First-principles data

With optB86b-vdW, we obtain for Rn (P63/mmc) (pressurized to 3 GPa) a volume of 47.0 Å³/atom.
Calculations on In4Al2N5As (P3m1) with HSE06 hybrid DFT yield a theoretical band gap of 0.00 eV.
With vdW-DF2, we obtain for ZrSe2I2 (C2/m) a mean electron mass of 1.09 m_e.
Calculations on HfTiNb2Se8 (C2/m) with r²SCAN+D3(BJ) yield a theoretical band gap of 0.00 eV.